DFT results

When a surface O atom (bonded to 2 H and Zr; donating an H bond to Se; 1.0 Å above the adsorbate-free surface's top heavy atom) beside reacted H2Se (split into HSe (on Zr) and H (on O)) on (1̄11)-oriented monoclinic ZrO₂ after surface hydroxylation (4.5 × 10¹⁴ OH/cm² in bridging sites) (coverage 0.75 × 10¹⁴ cm⁻²) is calculated with r²SCAN ΔSCF on r²SCAN+rVV10 geometries (remark: its lab check passed, but had no case like this; other products may be lower), the O 1s core-level binding energy (CLBE, from the surface's pre-adsorption vacuum level, aligned to one measured peak) is 538.06 eV, the binding energy offset of the oxygen 1s photoemission peak from the substrate's own peak is 3.40 eV, the initial-state O 1s chemical shift referenced to the substrate signal is 1.63 eV and the final-state (screening) contribution to the O 1s binding energy shift from the substrate line is 1.77 eV. We ran RPBE ΔSCF on r²SCAN+rVV10 geometries on an O atom (in Cl3MoO; bonded to Mo, and to Ir of the surface) of reacted MoOCl4 (split into Cl3MoO (on Ir and O) and Cl (on Ir)) on (2×2) phase of fcc-site O on Ir(111) at 1/4 ML coverage (coverage 0.98 × 10¹⁴ cm⁻²) (remark: its lab check passed, but had no case like this; other products may be lower) and found that its binding energy of the O 1s photoemission line (zero at the Fermi level, calibrated using one measured line) is 530.36 eV. We ran r²SCAN ΔSCF on r²SCAN+rVV10 geometries on a surface O atom (bonded to La, and to C of the adsorbate; 1.8 Å above the adsorbate-free surface's top heavy atom) beside intact adsorbed Mo(CO)6 on clean hexagonal La₂O₃(0001) (coverage 0.83 × 10¹⁴ cm⁻²) (remark: its lab check passed, but had no case like this; a bond of the surface opens; a little less sure, as it converged slowly) and found that its O 1s core-level binding energy (CLBE, from the surface's pre-adsorption vacuum level, aligned to one measured peak) is 535.35 eV. When an O atom (bonded to C and Hf; one of 3 alike) of intact adsorbed Hf(OMe)4 on amorphous SiO2 with 4.1 F per nm² (coverage 0.69 per nm²) is calculated with HSE06 ΔSCF on r²SCAN+rVV10 geometries (remark: its lab check passed, but had no case like this; one small patch, and a learned potential made the glass; the surface is metastable, as it has a lower form; at best metastable, as a reacted form is lower), the O 1s core-level binding energy (CLBE, from the surface's pre-adsorption vacuum level, aligned to one measured peak) is 537.57 eV and the binding energy offset of the oxygen 1s photoemission peak from the substrate's own peak is -1.24 eV. We ran r²SCAN ΔSCF on r²SCAN+rVV10 geometries on a surface O atom (bonded to H and 2 Zn; 0.2 Å above the adsorbate-free surface's top heavy atom; one of 2 alike) beside intact adsorbed pyridine on hydroxylated wurtzite ZnO(0001), with 5.6 bridging OH per nm² (coverage 0.92 per nm²) (remark: the slab has an unscreened polarization field; the slab's own field lowers the top's lines by roughly 0.2 eV against the substrate's; a bond of the surface opens) and found that its O 1s core-level binding energy (CLBE, from the surface's pre-adsorption vacuum level, aligned to one measured peak) is 534.23 eV, its binding energy offset of the oxygen 1s photoemission peak from the substrate's own peak is 0.95 eV and its initial-state O 1s chemical shift referenced to the substrate signal is -0.09 eV. We ran HSE06 ΔSCF on r²SCAN+rVV10 geometries on an O atom (bonded to 2 Si of the surface) of reacted N2O (split into N2 (with no bond to the surface) and O (on Si)) on chlorine-passivated Si₀.₅Ge₀.₅(100)-2×1 surface (one Cl on each dimer atom) (coverage 0.82 × 10¹⁴ cm⁻²) (remark: one random arrangement of the alloy; other products may be lower) and found that its O 1s core-level binding energy (CLBE, from the surface's pre-adsorption vacuum level, aligned to one measured peak) is 537.12 eV. We ran RPBE ΔSCF on r²SCAN+rVV10 geometries on an O atom (in C2H5O; bonded to C, and to 3 Ta of the surface) of reacted EtOH (split into C2H5O (on Ta) and H (on Ta)) on bare θ-TaN(0001), ending in Ta (coverage 1.12 × 10¹⁴ cm⁻²) (remark: its lab check passed, but had no case like this; the surface is metastable, as it has a lower form; other products may be lower) and found that its binding energy of the O 1s photoemission line (zero at the Fermi level, calibrated using one measured line) is 532.55 eV. We ran HSE06 ΔSCF on r²SCAN+rVV10 geometries on a surface O atom (bonded to H and Ga; accepting an H bond from O, donating an H bond to Cl; 0.1 Å below the adsorbate-free surface's top heavy atom) beside the adsorbed product of the step O-H* + Si2Cl6 → O-Si(SiCl3)Cl2* + HCl (SiCl3 = trichlorosilyl) on GaN(0001) with OH (θ = 3/4) and H₂O (θ = 1/4) coadsorbed on separate top-layer Ga atoms (coverage 0.95 × 10¹⁴ cm⁻²) (remark: its lab check passed, but had no case like this; the slab has an unscreened polarization field; the surface is metastable, as it has a lower form; the slab's own field lowers the top's lines by roughly 0.2 eV against the substrate's; the product may have lower forms) and found that its O 1s core-level binding energy (CLBE, from the surface's pre-adsorption vacuum level, aligned to one measured peak) is 536.23 eV. We ran r²SCAN ΔSCF on r²SCAN+rVV10 geometries on a surface O atom (bonded to 2 Ga, and to Ga of the adsorbate; 1.8 Å below the adsorbate-free surface's top heavy atom) beside the adsorbed product of the step O-GaEt2* + N2O → O-GaEt(OEt)* + N2 (earlier: GaEt3 binds at O-H and loses Et as C2H6) on hydroxylated β-Ga2O3(010), with 5.8 terminal OH and 5.8 bridging OH per nm² (coverage 0.73 per nm²) (remark: its lab check passed, but had no case like this; the product may have lower forms) and found that its O 1s core-level binding energy (CLBE, from the surface's pre-adsorption vacuum level, aligned to one measured peak) is 536.20 eV, its binding energy offset of the oxygen 1s photoemission peak from the substrate's own peak is 0.46 eV, its initial-state O 1s chemical shift referenced to the substrate signal is 0.37 eV and its final-state (screening) contribution to the O 1s binding energy shift from the substrate line is 0.09 eV. We ran HSE06 ΔSCF on r²SCAN+rVV10 geometries on an O atom (in CO2; bonded to C, and to Si of the surface) of reacted CO2 (inserted into a surface Si-Si bond) on Si(100)-(2×1), with one NH2 and one H on each dimer, and every NH2 on the same side of the row (coverage 0.85 per nm²) (remark: other products may be lower) and found that its O 1s core-level binding energy (CLBE, from the surface's pre-adsorption vacuum level, aligned to one measured peak) is 536.22 eV. We ran HSE06 ΔSCF on r²SCAN+rVV10 geometries on a surface O atom (bonded to 2 Hf, and to Si of the adsorbate; 0.1 Å below the adsorbate-free surface's top heavy atom) beside intact adsorbed trisilylamine on clean m-HfO₂(001) (coverage 0.95 × 10¹⁴ cm⁻²) (remark: its lab check passed, but had no case like this; the surface is metastable, as it has a lower form; at best metastable, as a reacted form is lower; a bond of the surface opens) and found that its O 1s core-level binding energy (CLBE, from the surface's pre-adsorption vacuum level, aligned to one measured peak) is 536.82 eV and its binding energy offset of the oxygen 1s photoemission peak from the substrate's own peak is 0.78 eV. When an O atom (in C4H11O3Ti; bonded to C and Ti) of the adsorbed product of the step O-Ti(OEt)3* + H2O → O-Ti(OH)(OEt)2* + EtOH (earlier: Ti(OEt)4 monomer binds at O-H and loses OEt as EtOH) on TiO₂(001) (anatase, hydroxylated, terminal OH at 4.7 nm⁻²) (coverage 0.78 × 10¹⁴ cm⁻²) is calculated with r²SCAN ΔSCF on r²SCAN+rVV10 geometries (remark: its lab check passed, but had no case like this; the real surface's full reconstruction is left out; the product may have lower forms), the O 1s core-level binding energy (CLBE, from the surface's pre-adsorption vacuum level, aligned to one measured peak) is 536.46 eV, the binding energy offset of the oxygen 1s photoemission peak from the substrate's own peak is 0.81 eV, the initial-state O 1s chemical shift referenced to the substrate signal is -0.22 eV and the final-state (screening) contribution to the O 1s binding energy shift from the substrate line is 1.03 eV. When an O atom (in C5H7O2, which has no bond to the surface; bonded to C; accepting 3 H bonds from N; one of 2 alike) of reacted acetylacetone (enol) (split into C5H7O2 (with no bond to the surface) and H (on N)) on AlN (101̄0) face with all top aluminum sites singly occupied by NH₂ and all top nitrogen sites singly occupied by hydrogen (coverage 1.08 × 10¹⁴ cm⁻²) is calculated with HSE06 ΔSCF on r²SCAN+rVV10 geometries (remark: its lab check passed, but had no case like this; other products may be lower), the O 1s core-level binding energy (CLBE, from the surface's pre-adsorption vacuum level, aligned to one measured peak) is 534.83 eV. When a surface O atom (bonded to 2 Sn, and to In of the adsorbate; 0.7 Å below the adsorbate-free surface's top heavy atom) beside the adsorbed product of the step O-H* + InMe3 → O-InMe2* + CH4 on rutile SnO₂(110) hydroxylated to 4.7 terminal OH and 4.7 bridging OH per nm² (coverage 0.78 × 10¹⁴ cm⁻²) is calculated with PBEsol ΔSCF on r²SCAN+rVV10 geometries (remark: its lab check passed, but had no case like this; the product may have lower forms), the O 1s core-level binding energy (CLBE, from the surface's pre-adsorption vacuum level, aligned to one measured peak) is 535.82 eV and the binding energy offset of the oxygen 1s photoemission peak from the substrate's own peak is -0.12 eV. We ran PBEsol ΔSCF on r²SCAN+rVV10 geometries on an O atom (in O2; bonded to O, and to Pd of the surface) of reacted O3 (split into O2 (on Pd) and O (on Pd)) on pristine palladium (111) substrate (coverage 0.95 × 10¹⁴ cm⁻²) (remark: other products may be lower) and found that its binding energy of the O 1s photoemission line (zero at the Fermi level, calibrated using one measured line) is 530.86 eV. When an O atom (in C6MoO5; bonded to C; one of 5 alike) of reacted Mo(CO)6 (split into C6MoO5 (on Al) and O (on Al)) on pristine aluminum (111) substrate (coverage 0.91 × 10¹⁴ cm⁻²) is calculated with r²SCAN ΔSCF on r²SCAN+rVV10 geometries (remark: its lab check passed, but had no case like this; other products may be lower), the binding energy of the O 1s photoemission line (zero at the Fermi level, calibrated using one measured line) is 532.79 eV.